Calculated properties

interstitial O near the interface of Al2O3 on cation-terminated In0.5Ga0.5As(001), 0.7 Å into the In0.5Ga0.5As from interface 2, the lower cation-terminated (001) face of In0.5Ga0.5As against Al2O3, bonded to 1 As + 1 In at charge +2, bonded to 1 Al + 1 Ga + 1 In at charge -2 / r²SCAN (remark: one site in one model; shallow levels aren't counted) / stable charge from the valence band maximum to the conduction band minimum of In₀.₅Ga₀.₅As 0.00 e